{"compound": "(11-20)-oriented GaAgCs2Cl6 surface", "space_group": "P-3m1, No. 164", "system": "film 14.8 angstroms in thickness", "method": "DFT (PBE)", "electron affinity [eV]": 3.38}
{"compound": "(100)-oriented SnGeSi surface", "space_group": "C2/m, No. 12", "system": "H-capped slab of thickness 12.4 Å", "method": "DFT (PBEsol)", "electron affinity [eV]": 3.98}
{"compound": "(100)-oriented Al2Ga2InAs5 surface", "space_group": "I-4m2, No. 119", "system": "film 8.1 angstroms in thickness", "method": "revPBE+D3(BJ)", "electron affinity [eV]": 3.80}
{"compound": "(110)-oriented lithium vanadium oxyfluoride surface", "space_group": "C2/m, No. 12", "system": "film 7.9 angstroms in thickness", "method": "HSE06 hybrid DFT", "electron affinity [eV]": 1.97}
{"compound": "rutile SnO2", "space_group": "P42/mnm", "system": "(100) surface, 9.5 Å film", "method": "PBE+D3", "electron affinity [eV]": 7.01, "experiment": "SnO2 (P42/mnm): electron affinity 5 eV"}
{"compound": "(101)-oriented bismuth oxytelluride surface", "space_group": "I4/mmm, No. 139", "system": "film 11.4 angstroms in thickness", "method": "r2SCAN meta-GGA", "electron affinity [eV]": 3.28}
{"compound": "4H-tin(IV) sulfide", "space_group": "P63mc, No. 186", "system": "sheet, 2 layers thick", "method": "DFT-LDA", "electron affinity [eV]": 5.49, "experiment": "SnS2 (P-3m1): electron affinity 4.2 eV"}
{"compound": "(010)-oriented tantala surface", "space_group": "Pmmn, No. 59", "system": "film 13.0 angstroms in thickness", "method": "DFT (PBE)", "electron affinity [eV]": 4.51, "experiment": "Ta2O5 (phase not stated): electron affinity 3.3 eV"}
{"compound": "(11-20)-oriented CdSiCTe surface", "space_group": "P3m1, No. 156", "system": "film 5.8 angstroms in thickness", "method": "DFT (PBE)", "electron affinity [eV]": 4.29}
{"compound": "(110)-oriented silicon dioxide surface", "space_group": "C2221, No. 20", "system": "film 13.2 angstroms in thickness", "method": "HSE06@PBE", "electron affinity [eV]": 3.94, "experiment": "SiO2 (amorphous): electron affinity 0.9 eV (298 K)"}
{"compound": "Cr3InO4Cl4", "space_group": "Pmm2, No. 25", "system": "sheet, 2 layers thick", "method": "LDA+U", "remark": "doubtful", "electron affinity [eV]": 5.13}
{"compound": "(11-20)-oriented Zn2Li2PAs surface", "space_group": "R3m, No. 160", "system": "film 6.2 angstroms in thickness", "method": "HSE06 hybrid DFT", "electron affinity [eV]": 3.27}
{"compound": "ScSb3STe5", "system": "sheet", "method": "DFT (PBEsol)", "remark": "doubtful", "electron affinity [eV]": 4.07}
{"compound": "(001)-oriented yttrium niobate surface", "space_group": "P2/c, No. 13", "system": "film 5.3 angstroms in thickness", "method": "HSE06@PBE", "electron affinity [eV]": 2.46}
{"compound": "Ga3Se2S", "system": "sheet", "method": "r2SCAN meta-GGA", "electron affinity [eV]": 3.81}
{"compound": "Mg3H2Cl4", "system": "(100) film, ~7 Å thick, indexed on the ordered crystal's axes, outermost Cl replaced by F", "method": "HSE06@PBE", "electron affinity [eV]": 1.63}
{"compound": "BiSbSe2Te", "system": "point defect Bi_Sb[0] in a sheet, 20-atom supercell", "method": "PBE0@PBE", "electron affinity [eV]": 4.10}
{"compound": "ordered W0.5Mo0.5O3", "space_group": "Pmc21, No. 26", "system": "sheet, 2 layers thick", "method": "DFT (PBE)", "remark": "doubtful", "electron affinity [eV]": 8.27}
{"compound": "(10-10)-oriented WZ gallium(III) arsenide surface", "system": "film 13.9 angstroms in thickness", "method": "DFT-LDA", "electron affinity [eV]": 4.21, "experiment": "GaAs (cubic, F-43m): electron affinity 4.07 eV"}
{"compound": "BiSbSeTe2", "system": "sheet", "method": "DFT (PBE)", "electron affinity [eV]": 4.50}
{"compound": "(100)-oriented Cd2MgS3 surface", "space_group": "Pmn21, No. 31", "system": "film 8.2 angstroms in thickness", "method": "HSE06@PBE", "electron affinity [eV]": 3.76}
{"compound": "Bi2OS2", "space_group": "P4/nmm", "system": "sheet, 2 layers", "method": "PBE+D3(BJ)", "remark": "doubtful: the k-points may have missed a band edge, or a crossing of bands", "electron affinity [eV]": 4.30}
{"compound": "(010)-oriented AlInB2Sb4 surface", "space_group": "Cm, No. 8", "system": "film 8.1 angstroms in thickness", "method": "PBE+D3(BJ)", "electron affinity [eV]": 4.27}
{"compound": "(010)-oriented HgCd2STe2 surface", "space_group": "Imm2, No. 44", "system": "film 8.9 angstroms in thickness", "method": "r2SCAN meta-GGA", "electron affinity [eV]": 4.49}
{"compound": "(11-20)-oriented ordered Si0.5Ge0.25Sn0.25 surface", "space_group": "P3m1, No. 156", "system": "H-capped slab of thickness 4.0 Å", "method": "DFT (PBEsol)", "electron affinity [eV]": 2.95}
{"compound": "Mg5ZnO6", "space_group": "Cmmm", "system": "(010) surface, 19.0 Å film", "method": "DFT (PBEsol)", "electron affinity [eV]": 1.91}
{"compound": "(10-11)-oriented Mg2BaSb2 surface", "space_group": "P-3m1, No. 164", "system": "film 11.2 angstroms in thickness", "method": "DFT-LDA", "electron affinity [eV]": 3.78}
{"compound": "Bi2Sb4Te5Se4", "system": "sheet", "method": "r2SCAN meta-GGA", "remark": "doubtful", "electron affinity [eV]": 4.65}
{"compound": "(010)-oriented AlGa2Li3O6 surface", "space_group": "C2/m, No. 12", "system": "film 8.6 angstroms in thickness", "method": "PBE+D3(BJ)", "electron affinity [eV]": 3.03}
{"compound": "(010)-oriented ScYLa2O6 surface", "space_group": "Cm, No. 8", "system": "film 5.6 angstroms in thickness", "method": "optB88-vdW", "electron affinity [eV]": 0.87}
{"compound": "Al2PSb", "space_group": "R3m", "system": "(11-20) surface, 8.2 Å film", "method": "HSE06@PBE", "electron affinity [eV]": 3.98}
{"compound": "(110)-oriented rutile titania surface", "space_group": "P42/mnm, No. 136", "system": "film 9.7 angstroms in thickness", "method": "r2SCANh", "electron affinity [eV]": 5.68, "experiment": "TiO2 (rutile, P42/mnm): electron affinity 4 eV (single crystal, vacuum-reduced n-type, derived using Au work function 4.9 eV, Au Schottky barrier height)"}